Relaxed structures from a DFT study of these cases:
- tricarbonyl(2,3-dimethylbutadiene)ruthenium adsorbed on TiN(111), with a full layer of O in the places of the next N, and H on one O in three
- the reaction O-H* + Ru(dmbd)(CO)3 → O-Ru(CO)3(dmbd·H)* (Ru(dmbd)(CO)3 = tricarbonyl(2,3-dimethylbutadiene)ruthenium) on TiN(111), with a full layer of O in the places of the next N, and H on one O in three
- the reaction Ru(dmbd)(CO)3 → Ru(dmbd)(CO)2* + CO (Ru(dmbd)(CO)3 = tricarbonyl(2,3-dimethylbutadiene)ruthenium) on TiN(111), with a full layer of O in the places of the next N, and H on one O in three

They can include metastable forms and reference structures, such as a clean host or a free molecule. Learned potentials proposed many of the starting structures, and made any amorphous part.

A slab (C8H14N36O26RuTi48), relaxed in r2SCAN+rVV10 with the first 48 atoms held:
133
Lattice="10.3475 0 0 -5.1737 8.9612 0 0 0 32.5" pbc="T T F"
O 1.725 0 6
O 6.898 0 6
O -0.862 1.494 6
O 4.311 1.494 6
O 1.725 2.987 6
O 6.898 2.987 6
O -0.862 4.481 6
O 4.311 4.481 6
O -3.449 5.974 6
O 1.725 5.974 6
O -0.862 7.468 6
O 4.312 7.468 6
Ti 3.449 0 6.95
Ti 8.623 0 6.95
Ti 0.862 1.494 6.95
Ti 6.036 1.494 6.95
Ti -1.725 2.987 6.95
Ti 3.449 2.987 6.95
Ti 0.862 4.481 6.95
Ti 6.036 4.481 6.95
Ti -1.725 5.974 6.95
Ti 3.449 5.974 6.95
Ti -4.311 7.468 6.95
Ti 0.862 7.468 6.95
N 0 0 8.17
N 5.174 0 8.17
N 2.587 1.494 8.17
N 7.761 1.494 8.17
N 0 2.987 8.17
N 5.174 2.987 8.17
N -2.587 4.481 8.17
N 2.587 4.481 8.17
N 0 5.974 8.17
N 5.174 5.974 8.17
N -2.587 7.468 8.17
N 2.587 7.468 8.17
Ti 1.725 0 9.389
Ti 6.898 0 9.389
Ti -0.862 1.494 9.389
Ti 4.311 1.494 9.389
Ti 1.725 2.987 9.389
Ti 6.898 2.987 9.389
Ti -0.862 4.481 9.389
Ti 4.311 4.481 9.389
Ti -3.449 5.974 9.389
Ti 1.725 5.974 9.389
Ti -0.862 7.468 9.389
Ti 4.312 7.468 9.389
N 0.859 1.496 10.612
N 6.035 1.496 10.613
N -1.723 2.985 10.613
N 3.455 2.986 10.611
N 0.858 4.475 10.61
N 6.033 4.477 10.611
N -1.729 5.976 10.613
N 3.448 5.98 10.612
N -4.309 7.469 10.613
N 0.866 7.466 10.612
N -1.725 8.955 10.612
N 3.446 8.959 10.613
Ti 10.342 0.001 11.838
Ti 2.587 1.489 11.825
Ti 7.759 1.49 11.84
Ti 2.587 4.479 11.822
Ti 7.759 4.476 11.836
Ti -0.003 5.971 11.828
Ti 5.176 5.972 11.831
Ti -2.589 7.467 11.848
Ti 0.006 8.96 11.835
Ti -0.005 2.986 11.853
Ti 5.177 2.986 11.851
Ti 2.586 7.473 11.855
N -0.862 1.498 13.071
N 4.313 1.501 13.062
N 1.713 2.986 13.058
N 6.886 2.987 13.069
N -0.857 4.473 13.064
N 4.318 4.468 13.062
N -3.444 5.984 13.07
N 1.729 5.984 13.06
N -0.875 7.464 13.067
N 4.299 7.469 13.069
N -3.443 8.947 13.065
N 1.733 8.948 13.074
Ti 0.9 1.424 14.239
Ti 6.067 1.43 14.236
Ti 3.365 2.988 14.246
Ti 8.554 2.991 14.238
Ti 0.902 4.551 14.245
Ti 3.488 5.905 14.24
Ti 3.486 0.069 14.251
Ti 8.656 0.064 14.265
Ti 6.075 4.551 14.255
Ti -1.688 5.897 14.256
Ti 0.783 7.467 14.253
Ti 5.951 7.47 14.256
O 0.002 0.004 15.269
O 2.586 1.492 15.256
O 0.022 2.996 15.338
O 2.584 4.479 15.253
O 7.753 4.471 15.282
O 0 5.968 15.261
O 5.17 5.973 15.261
O -0.008 8.949 15.253
O 7.744 1.512 15.354
O 5.161 2.998 15.355
O 2.586 7.443 15.37
O -2.586 7.469 15.382
H 5.192 2.906 16.32
H 0.03 2.954 16.309
H 2.617 7.353 16.335
H -2.575 7.492 16.346
H -0.172 1.504 17.45
H -1.087 3.07 17.593
Ru 7.388 1.587 17.65
C 5.497 1.298 17.808
C -0.932 2.048 18.02
C 2.546 8.851 18.061
O 4.447 1.007 18.184
O 2.757 7.727 18.287
H 7.018 3.316 19.301
H 1.358 3.001 19.412
H 1.313 1.254 19.514
C -0.618 2.175 19.466
C 7.33 2.284 19.596
C 0.82 2.164 19.872
H 6.538 1.901 20.245
C 8.659 2.308 20.271
H 0.963 2.225 20.95
C 8.67 2.495 21.754
H 8.153 3.418 22.031
H 8.133 1.679 22.248
H -0.671 2.537 22.168

A slab (C8H14N36O26RuTi48), relaxed in r2SCAN+rVV10 with the first 48 atoms held:
133
Lattice="10.3475 0 0 -5.1737 8.9612 0 0 0 32.5" pbc="T T F"
O 1.725 0 6
O 6.898 0 6
O -0.862 1.494 6
O 4.312 1.494 6
O 1.725 2.987 6
O 6.898 2.987 6
O -0.862 4.481 6
O 4.312 4.481 6
O -3.449 5.974 6
O 1.725 5.974 6
O -0.862 7.468 6
O 4.312 7.468 6
Ti 3.449 0 6.95
Ti 8.623 0 6.95
Ti 0.862 1.494 6.95
Ti 6.036 1.494 6.95
Ti -1.725 2.987 6.95
Ti 3.449 2.987 6.95
Ti 0.862 4.481 6.95
Ti 6.036 4.481 6.95
Ti -1.725 5.974 6.95
Ti 3.449 5.974 6.95
Ti -4.312 7.468 6.95
Ti 0.862 7.468 6.95
N 0 0 8.169
N 5.174 0 8.169
N 2.587 1.494 8.169
N 7.761 1.494 8.169
N 0 2.987 8.169
N 5.174 2.987 8.169
N -2.587 4.481 8.169
N 2.587 4.481 8.169
N 0 5.974 8.169
N 5.174 5.974 8.169
N -2.587 7.468 8.169
N 2.587 7.468 8.169
Ti 1.725 0 9.389
Ti 6.898 0 9.389
Ti -0.862 1.494 9.389
Ti 4.312 1.494 9.389
Ti 1.725 2.987 9.389
Ti 6.898 2.987 9.389
Ti -0.862 4.481 9.389
Ti 4.312 4.481 9.389
Ti -3.449 5.974 9.389
Ti 1.725 5.974 9.389
Ti -0.862 7.468 9.389
Ti 4.312 7.468 9.389
N 0.86 1.496 10.612
N 6.036 1.496 10.613
N -1.723 2.985 10.613
N 3.455 2.986 10.611
N 0.858 4.475 10.61
N 6.034 4.477 10.611
N -1.728 5.976 10.613
N 3.448 5.98 10.612
N -4.309 7.47 10.613
N 0.867 7.466 10.612
N -1.724 8.955 10.612
N 3.446 8.959 10.613
Ti 10.342 0.001 11.838
Ti 2.587 1.489 11.826
Ti 7.759 1.49 11.84
Ti 2.587 4.48 11.822
Ti 7.759 4.476 11.836
Ti -0.003 5.972 11.829
Ti 5.176 5.973 11.831
Ti -2.589 7.467 11.848
Ti 0.006 8.96 11.836
Ti -0.005 2.986 11.853
Ti 5.177 2.986 11.851
Ti 2.586 7.473 11.855
N -0.862 1.499 13.071
N 4.313 1.501 13.062
N 1.713 2.986 13.058
N 6.886 2.987 13.07
N -0.857 4.473 13.064
N 4.319 4.468 13.062
N -3.444 5.985 13.07
N 1.729 5.984 13.06
N -0.875 7.464 13.067
N 4.299 7.47 13.069
N -3.443 8.947 13.065
N 1.733 8.949 13.074
Ti 0.9 1.424 14.239
Ti 6.067 1.43 14.237
Ti 3.365 2.988 14.246
Ti 8.554 2.992 14.238
Ti 0.903 4.551 14.245
Ti 3.488 5.905 14.24
Ti 3.487 0.069 14.251
Ti 8.656 0.064 14.265
Ti 6.076 4.551 14.255
Ti -1.688 5.897 14.256
Ti 0.783 7.467 14.253
Ti 5.951 7.47 14.256
O 0.002 0.004 15.269
O 2.586 1.493 15.256
O 0.022 2.996 15.339
O 2.585 4.479 15.253
O 7.753 4.471 15.282
O 0 5.968 15.261
O 5.171 5.974 15.261
O -0.007 8.949 15.253
O 7.745 1.512 15.354
O 5.161 2.998 15.355
O 2.586 7.443 15.37
O -2.587 7.469 15.382
H 5.189 2.911 16.321
H 0.031 2.954 16.309
H 2.616 7.353 16.336
H -2.575 7.492 16.346
H -0.169 1.495 17.449
H -1.083 3.062 17.594
Ru 7.39 1.588 17.651
C 5.498 1.306 17.809
C -0.928 2.04 18.021
C 2.541 8.851 18.062
O 4.447 1.02 18.185
O 2.749 7.726 18.287
H 7.022 3.318 19.308
H 1.364 2.987 19.418
H 1.315 1.241 19.51
C -0.614 2.166 19.467
C 7.334 2.284 19.597
C 0.825 2.149 19.873
H 6.544 1.899 20.246
C 8.664 2.305 20.271
H 0.967 2.203 20.951
C 8.677 2.496 21.754
H 8.17 3.426 22.028
H -0.665 2.528 22.168
H 8.129 1.688 22.25
